Computed values

At the rev-vdW-DF2 level, solid Ru(C5Me5)2 (molecular crystal, space group Cmce, 2 formula units per primitive cell, hypothetical packing copied from the Fe analogue) (remark: this method missed its lab check on differences between like compounds) shows a zero-point energy difference (gas − solid) of -3.8 kJ/mol.
According to rev-vdW-DF2, solid Al(iPr-guan)3 (molecular crystal, sp. gr. P-1, Z(primitive) = 2, assumed isotypic with the In analogue) (remark: this method missed its lab check on differences between like compounds) has a zero-point energy difference (gas − solid) of -3.2 kJ/mol.
At the rev-vdW-DF2 level, the sublimation Hf2(C6H18N4Si)2(NMe2)4(s) → Hf2(C6H18N4Si)2(NMe2)4(g) (C6H18N4Si has SMILES CN(C)[Si]([N-2])(N(C)C)N(C)C) (2 formula units per primitive cell of the P21/c molecular crystal) (remark: this method missed its lab check on differences between like compounds) shows a zero-point energy difference (gas − solid) of -5.2 kJ/mol.